First-principles data

Compound	System	Functional	Remark	Separation between the attacked Ge and the departing Ge [Å]	Separation between the Ge under attack and the incoming molecule's S [Å]	Interatomic distance between the reacting molecule's S and the migrating H [Å]	Distance of the transferred hydrogen atom from the leaving germanium atom [Å]
non-crystalline GeSe	reaction Ge-Ge + H2S → Ge-SH + H-Ge of one molecule with one Ge-Ge bond, at one 2.6 Å bond picked for a low transition state, with the attacked Ge bonded to 2 Se and 1 Ge, and the leaving Ge to 2 Se and 2 Ge at angles of 103°, 110° and 127° to the bond, with the molecule beside it, before it reacts	r²SCAN+rVV10	a learned potential made the glass	2.62	2.89	1.35	2.81